Computed values

Compound; Theory; Remark; Result
amorphous Al53Ge28Na14Ti5 oxide; r²SCAN with HSE06's shift; a learned potential made the glass; "theoretical optical band gap E_g from the Tauc plot 4.72 eV; n (λ = 633 nm) 1.708"
Se38Sb34Ge28 glass; r²SCAN with HSE06's shift; a learned potential made the glass; n (λ = 1550 nm) 4.463
amorphous In56Zn36Ga8 oxide; r²SCAN+rVV10; a learned potential made the glass; "mass density (ρ) 6.448 g/cm^3; modulus of elasticity in tension 106 GPa; ⟨CN_cation⟩ 5.12; mean bond length 2.092 angstrom; formation energy per atom (E_form) -1.73 eV per atom"
Al2O3-SrO glass (42.9 mol% Al2O3, balance SrO); r²SCAN with HSE06's shift; a learned potential made the glass; "theoretical optical band gap E_g from the Tauc plot 5.19 eV; n (λ = 633 nm) 1.684"
Al0.44Hf0.24Si0.21Y0.11O1.05N0.45 glass; r²SCAN+rVV10; a learned potential made the glass; "mass density (ρ) 5.215 g/cm^3; modulus of elasticity in tension 148 GPa; ⟨CN_cation⟩ 4.92; mean bond length 1.970 angstrom; formation energy per atom (E_form) -2.73 eV per atom"
amorphous Ge33Se34Te21S12; r²SCAN with HSE06's shift; "a learned potential made the glass; this method failed a lab check: Tauc gap, between like materials"; theoretical optical band gap E_g from the Tauc plot 1.10 eV
glassy Fe57B25Nb18; r²SCAN; a learned potential made the glass; "mass density (ρ) 7.505 g/cm^3; mean coordination 12.0; mean bond length 2.523 angstrom; formation energy per atom (E_form) -0.0315 eV per atom"
Al2O3-doped HfO2 glass (18.3 mol% Al2O3); r²SCAN; a learned potential made the glass; total dielectric constant (electronic + ionic) 15.8
Hf0.73Al0.27O1.45N0.28 glass; r²SCAN+rVV10; a learned potential made the glass; "mass density (ρ) 8.385 g/cm^3; modulus of elasticity in tension 159 GPa; ⟨CN_cation⟩ 5.72; mean bond length 2.057 angstrom; formation energy per atom (E_form) -3.26 eV per atom"
amorphous Ge19Sb17Se64; r²SCAN+rVV10; a learned potential made the glass; "mass density (ρ) 4.555 g/cm^3; modulus of elasticity in tension 15.2 GPa; mean coordination 2.56; mean bond length 2.478 angstrom; formation energy per atom (E_form) -0.201 eV per atom"
Si0.74C0.26 glass (density 2.414 g/cm³); r²SCAN+rVV10; a learned potential made the glass; "modulus of elasticity in tension 155 GPa; mean bond length 2.152 angstrom; formation energy per atom (E_form) 0.256 eV per atom; pressure P -5.7 GPa"
amorphous Al38Hf33Si29 oxynitride with 5% N; r²SCAN with HSE06's shift; a learned potential made the glass; "theoretical optical band gap E_g from the Tauc plot 5.56 eV; n (λ = 633 nm) 1.799"
S55As27Ga10Ge8 glass; a learned potential; -; "mass density (ρ) 3.195 g/cm^3; number density n 37.99 atoms/nm³; mean coordination number ⟨r⟩ 2.681"
Se51As49 glass; r²SCAN; a learned potential made the glass; total dielectric constant (electronic + ionic) 12.0
amorphous Sb37Ge25Se38; r²SCAN with HSE06's shift; a learned potential made the glass; n (λ = 1550 nm) 4.429
Al2O3-SiO2 glass (37.9 mol% Al2O3, balance SiO2); a learned potential; -; "mass density (ρ) 2.545 g/cm^3; number density n 75.82 atoms/nm³; ⟨CN_cation⟩ 4.186"
Ag0.25Se0.75 glass; r²SCAN+rVV10; a learned potential made the glass; "mass density (ρ) 5.717 g/cm^3; modulus of elasticity in tension 26.0 GPa; mean coordination 3.52; mean bond length 2.606 angstrom; formation energy per atom (E_form) 0.0498 eV per atom"
Hf0.79Si0.21O2 glass; r²SCAN with HSE06's shift; a learned potential made the glass; "theoretical optical band gap E_g from the Tauc plot 5.76 eV; n (λ = 633 nm) 1.976"
TiO2/Sc2O3-doped HfO2 glass (15.9 mol% TiO2 and 5.8 mol% Sc2O3); r²SCAN with HSE06's shift; a learned potential made the glass; "theoretical optical band gap E_g from the Tauc plot 4.41 eV; n (λ = 633 nm) 2.132"
In2O3-SnO2-SiO2-Al2O3 glass (35.5 mol% In2O3, 21.3 mol% SiO2 and 6.4 mol% Al2O3, balance SnO2); r²SCAN+rVV10; a learned potential made the glass; "mass density (ρ) 5.862 g/cm^3; modulus of elasticity in tension 115 GPa; ⟨CN_cation⟩ 5.30; mean bond length 2.042 angstrom; formation energy per atom (E_form) -2.09 eV per atom"
a-Si0.76Ca0.24O1.324N0.291; r²SCAN+rVV10; a learned potential made the glass; "mass density (ρ) 2.698 g/cm^3; modulus of elasticity in tension 84.5 GPa; ⟨CN_cation⟩ 4.49; mean bond length 1.901 angstrom; formation energy per atom (E_form) -2.70 eV per atom"
SiO2-TiO2-GeO2-K2O glass (23.2 mol% TiO2, 18.9 mol% GeO2 and 5.3 mol% K2O, balance SiO2); r²SCAN with HSE06's shift; a learned potential made the glass; "theoretical optical band gap E_g from the Tauc plot 4.98 eV; n (λ = 633 nm) 1.628"
amorphous Si44Se56; r²SCAN+rVV10; a learned potential made the glass; "mass density (ρ) 3.191 g/cm^3; modulus of elasticity in tension 23.2 GPa; mean coordination 2.88; mean bond length 2.310 angstrom; formation energy per atom (E_form) -0.291 eV per atom"
Si0.64Zr0.17Ca0.1Al0.09O1.17N0.46 glass; r²SCAN+rVV10; a learned potential made the glass; "mass density (ρ) 3.120 g/cm^3; modulus of elasticity in tension 105 GPa; ⟨CN_cation⟩ 4.52; mean bond length 1.884 angstrom; formation energy per atom (E_form) -2.55 eV per atom"
Te45.6As28Se14.4Ge12 glass; a learned potential; -; "mass density (ρ) 5.011 g/cm^3; number density n 30.40 atoms/nm³; mean coordination number ⟨r⟩ 2.601"
Si35Ge34Te31 glass; r²SCAN+rVV10; a learned potential made the glass; "mass density (ρ) 4.508 g/cm^3; modulus of elasticity in tension 50.0 GPa; mean coordination 3.38; mean bond length 2.495 angstrom; formation energy per atom (E_form) 0.115 eV per atom"
amorphous Zr67Si24La9 oxide; r²SCAN+rVV10; a learned potential made the glass; "mass density (ρ) 4.877 g/cm^3; modulus of elasticity in tension 125 GPa; ⟨CN_cation⟩ 5.94; mean bond length 2.095 angstrom; formation energy per atom (E_form) -3.50 eV per atom"
Ta2O5-Al2O3 glass (29 mol% Al2O3, balance Ta2O5); r²SCAN; a learned potential made the glass; total dielectric constant (electronic + ionic) 14.2
Si0.62Ca0.32Y0.06O0.71N0.63 glass; r²SCAN with HSE06's shift; a learned potential made the glass; "theoretical optical band gap E_g from the Tauc plot 4.78 eV; n (λ = 633 nm) 1.843"
Si0.39B0.16C0.45 glass (density 2.735 g/cm³); r²SCAN; a learned potential made the glass; total dielectric constant (electronic + ionic) 13.0
Si0.66N0.06H0.28 glass (density 2.152 g/cm³); r²SCAN+rVV10; a learned potential made the glass; "modulus of elasticity in tension 83.9 GPa; mean coordination 3.92; mean bond length 2.264 angstrom; formation energy per atom (E_form) 0.101 eV per atom; pressure P 2.7 GPa"
Hf0.82Ti0.18O2 glass; r²SCAN+rVV10; a learned potential made the glass; "mass density (ρ) 8.508 g/cm^3; modulus of elasticity in tension 139 GPa; ⟨CN_cation⟩ 6.23; mean bond length 2.073 angstrom; formation energy per atom (E_form) -3.66 eV per atom"